Rb2CuVTe2Se2 in C2/c, no. 15 was studied in HSE, where its calculated bandgap equals 1.5 eV. Within r²SCAN, orthorhombic perovskite CaHfO3 (spin-unpolarized) is found to have a calculated bandgap of 5.0 eV. Within HSE, Rb2Si4O9 in P31m, no. 157 is found to have a calculated bandgap of 5.3 eV. Within DD-RSH-CAM with spin-orbit coupling, Ba18AgN6F17 in P1, no. 1 is found to have a calculated bandgap of 2.6 eV.